DFT results

[MGGAC] BaSiF6 (Fm-3m): theoretical E_g = 8.40 eV
[DD-r²SCANH+SOC] CI4 (#121): optical absorption threshold at 10 per micron = 3.708 eV, R at 589 nm = 13.19 %, real refractive index (589 nm) = 2.141, optical constant k at λ = 589 nm = 0.000, real refractive index (193 nm) = 2.429, optical constant k at λ = 193 nm = 0.947
[PBEsol] CdSe (P42/mnm), +3% biaxial strain in the (100) plane: theoretical E_g = 0.53 eV [experiment: unstrained CdSe (phase not stated): band gap 1.7 eV (bulk macrocrystals)]
[vdW-DF-cx] C20H20F6O4PS12 (#2), ε = +1.5% along [010], all other strain components zero: DOS within ~0.4 eV of E_F = 0.069 states/eV per atom